Simulation summary

Formula	Case	Theory	Height of Ru above the clean surface's top atoms [Å]	Displacement of Ru from the lattice site [Å]	Distance from Ru to the nearest Si [Å]	Bader charge of Ru [e]	Largest displacement of a host atom [Å]
substitutional Ru at the Ti site 0.8 Å below the Si/Ti-terminated TiSi(210) surface	axes b < c < a	rev-vdW-DF2	-1.02	0.19	2.35	-0.70	0.13